Calculated properties

Na3AgPu2S6 in C2/m by HSE => calculated smallest direct gap 1.35 eV
tetragonal Ba4 Mg1 in I4/mmm by r²SCAN => interband ε2 at 0.5 eV 36, interband ε2 at 0.75 eV 35, interband ε2 at 1 eV 31, interband ε2 at 1.25 eV 20, interband ε2 at 1.5 eV 13, interband ε2 at 2 eV 8.8
monoclinic As2 In1 Li1 O7 in C2 by r²SCAN => avg. Bader vol. (Li) 3.7 Å3, avg. Bader vol. (In) 11.6 Å3, avg. Bader vol. (As) 7.5 Å3, avg. Bader vol. (O) 15.6 Å3
hexagonal Ca1 Ni6 P4 in P-6m2 by r²SCAN => elastic stiffness constant C11 265 GPa, elastic stiffness constant C12 133 GPa, elastic stiffness constant C13 123 GPa, elastic stiffness constant C33 278 GPa, elastic stiffness constant C44 68.5 GPa
cubic Cu3 S3 Tl1 in Pm-3n by r²SCAN => interband ε2 at 0.5 eV 31, interband ε2 at 0.75 eV 20, interband ε2 at 1 eV 12, interband ε2 at 1.25 eV 7.1, interband ε2 at 1.5 eV 3.5, interband ε2 at 2 eV 1.3
orthorhombic Ni1 O6 Pb1 Se2 in Cmc21 by r2SCAN+U => me* (DOS) 6.6 m0, conduction-band effective DOS at 300 K 4.3e+20 per cm³, splitting between the lowest CB and the next like-spin CB 0.00 eV, hole eff. mass 11 m0, mdh* 12 m0, effective density of states for holes at T = 300 K 1e+21 per cm³
tetragonal Ag1 Mn1 S4 Zn2 in I-42m by HSE => calculated band gap in one spin channel 3.57 eV
monoclinic Cu1 F6 Fe1 Tl1 in C2 by r2SCAN+U => effective density of states for holes at T = 300 K 1.7e+21 per cm³, spacing between the uppermost valence band and the next one of like spin 0.62 eV, magnitude of the VBM offset between spin channels 0.50 eV
CrCm6Ge2S14 in P1 by r²SCAN => volume 22.0 Å3/atom
monoclinic Fe2 Hf1 Pd8 in C2/m by r²SCAN => average Bader charge of Hf 1.86 e, average Bader charge of Fe 0.77 e, average Bader charge of Pd -0.43 e
MgCd2I6 in C2/m by HSE => calculated smallest direct gap 3.35 eV, calculated Eg (with SOC) 2.91 eV, calculated minimum direct band gap with spin-orbit coupling 3.06 eV
rhombohedral Sb1 Sc1 Se1 Y1 in R3m by r2SCAN+rVV10 => avg. Bader vol. (Y) 18.0 Å3, avg. Bader vol. (Sc) 11.8 Å3, avg. Bader vol. (Sb) 37.8 Å3, avg. Bader vol. (Se) 31.5 Å3
trigonal C3 Hf2 Nb1 in P-3m1 by r²SCAN => shear modulus of elasticity 208 GPa, Young's modulus of elasticity 496 GPa, ν 0.19, mass per unit volume 11.2 g cm⁻³, inverse volume compressibility 269 GPa, Ranganathan–Ostoja-Starzewski anisotropy index 0.03
orthorhombic Ag1 Ir1 La2 Mg4 in Amm2 by r²SCAN => bulk modulus 56 GPa
rhombohedral Ca1 Nb1 O3 in R-3c by HSE => calculated band gap 0.00 eV
monoclinic Cu1 O3 Se1 in P21/m by r2SCAN+rVV10 => band gap pressure coefficient 9.6 meV/GPa, calculated ∂Eg/∂(ln V) -0.26 eV, calculated volume deformation potential of the minimum direct band gap -0.27 eV, relative change in magnetic moment per unit volumetric strain, (dM/M)/(dV/V) 0.08, inverse volume compressibility 27.2 GPa